DFT results

With rev-vdW-DF2//r2SCAN+rVV10, we obtain for the etch step (*O)3Si(CH3) + HF(g) + H2O(g) → (*O)3SiF + CH4(g) + H2O(g) (HF replacing CH3, with H2O as the proton's relay) on amorphous SiO2 with 4.1 Si-CH3 per nm² (site with one Si atom initially bonded to three O (1.62, 1.64, 1.67 Å) and one C (1.85 Å), 1.45 nm² surface cell) (remark: not checked against measurements; may include the release of crowding strain; one patch of a glass that a learned potential made; one site of one small amorphous model) an E_rxn, isolated reactants to isolated products of -1.58 eV, a reaction energy to the adsorbed products, referenced to the separated reactants, excluding desorption of -1.92 eV and an E_des,total (both gaseous products) of 0.34 eV. Calculations on the etch step HF(g) → F (on 2 Sr) + H (on 1 OH) (HF splitting its H-F bond, starting over Sr and O) on hydroxylated tetragonal SrTiO3(001), SrO-ended, with 3.3 OH that bridge two Sr and 3.3 lattice OH per nm² (1.21 nm² supercell) with RPBE//r2SCAN+rVV10 (remark: not checked against measurements; the surface is metastable, as it has a lower form) yield a reaction energy from the separated reactants to the product of -1.08 eV and a relative energy of the most energetically favourable product found for the same dissociation (separated reactants taken as zero, bonding possibly unlike that in the equation) of -1.36 eV. With r2SCAN on r2SCAN+rVV10 geometries, we obtain for N in place of O at the head-to-tail 90° domain wall on (011) in polar orthorhombic (Pca21) HfO2 (a twin that exchanges b and c, by the operation (a,c,b), charge -1, defect at (0.25, 0.75, 0.25) of the non-polar parent's cell, O site 3-fold in one domain and 4-fold in the other, one defect per 74 Å² of wall) (remark: not checked against measurements; the periodic cell distorts the wall's potential step; uncorrected for its images' field, which can attract the wall) an absolute value of the defect energy difference between the two domains of 0.358 eV. Calculations on Li-for-Ta substitution in amorphous Ta36Si14N50 (sample mean, one value per site) with PBEsol on r2SCAN geometries (remark: not checked against measurements; a learned potential made the glass; only 1 site gave a value) yield an energy of substitution with Li and Ta chemical potentials taken from the bulk elements of 0.03 eV. Calculations on the gas-phase dissociative electron attachment e⁻ + Sb(vinyl) → Sb + C2H3⁻ with r2SCAN-D4//ωB97X-D3(BJ) (remark: not checked against measurements) yield a reaction threshold energy from thermochemistry at 0 K of 1.95 eV. With r²SCAN, we obtain for H_O (one H on an O site) in amorphous In-Sn-Zn oxide with In:Sn:Zn = 3:1:2 (q = +1, H–In = 1.90 and 2.05 Å, nearest O at 2.67 Å from H) (remark: a learned potential made the glass; this method's wavenumbers just missed their lab check) a largest harmonic wavenumber of the hydrogen vibrations of 1329 1/cm and a net Bader charge of H of -0.47 e. With r²SCAN, we obtain for an O atom (bonded to 2 Ga and 1 Zn; 3.73 Å from the defect) at an O vacancy (charge +2; the missing O was bonded to 1 Ga and 2 Zn; nearest metals Ga at 1.8 Å, Zn at 2.6 Å, Zn at 3.0 Å, Zn at 3.3 Å and Zn at 3.5 Å) in amorphous InGaZnO_x (In/Ga/Zn molar ratio 1/3/6) (remark: not checked against measurements; a learned potential made the glass; includes a lasting rearrangement of the glass; without the cell's charged background, about 0.2 eV higher per unit of positive charge; with the core hole its sign may differ) an initial-state chemical shift of the O 1s binding energy from its mean in the defect-free film of 0.49 eV and a defect-induced initial-state shift in the O 1s binding energy of the same atom of 0.16 eV. With HSE06, we obtain for Sr/Ti co-substituted wurtzite AlN with cation-site fractions of 12.5% Sr and 12.5% Ti (zero pressure, one Al36Sr6Ti6N48 SQS) a piezoelectrically stiffened longitudinal sound velocity along the c axis of 8.96 km/s. With r2SCAN+rVV10, we obtain for the reaction Hf(NMe2)4 → C8H23HfN4* + H* (by C-H scission; Hf(NMe2)4 = tetrakis(dimethylamido)hafnium) at a full inhibitor layer of iodoethane (bound by EtI → C2H5* + I*; 2.7 per nm²) on clean Cu(111) surface (surface cell area 1.48 nm²) (remark: the inhibitors move aside, over an unknown barrier) a Bader charge of the reacting C atom at the transition state of 0.56 e and a Bader charge of the reacting H atom at the transition state of -0.25 e. With r2SCAN+rVV10, we obtain for MoCl5 adsorbed on a full inhibitor layer of 1,2,4-triazole (bound by triazole → C2H3N3*; 2.7 per nm²) on clean W(110) surface (surface cell area 1.48 nm²) (remark: not checked against measurements; the inhibitors move aside, over an unknown barrier) a molecular E_ads, negative for exothermic adsorption of -2.60 eV. Calculations on a Ga atom (bonded to 4 O; to 5 O without the defect; 2.28 Å from the defect) at an O vacancy (charge +2; the missing O was bonded to 2 Ga and 2 Zn; nearest metals Zn at 2.1 Å, Ga at 2.3 Å, Ga at 2.4 Å, Zn at 2.4 Å and Ga at 2.9 Å) in InGaZnO4 (amorphous, low density, 5.53 g/cm³) with HSE06 on r2SCAN geometries (remark: such values missed their lab check; a learned potential made the glass) yield a ⁷¹Ga quadrupolar coupling constant C_Q of 31.8 MHz. Calculations on HF adsorbate on the silicon-terminated (111) face of TiSi2 in the C54 structure with detailed balance with unit sticking on rev-vdW-DF2 (remark: this method missed its lab check on binding energies) yield a lg(k_des/s⁻¹) at T = 200 °C of 11.9, a lg(k_des/s⁻¹) at T = 300 °C of 12.1 and a lg(k_des/s⁻¹) at T = 400 °C of 12.3.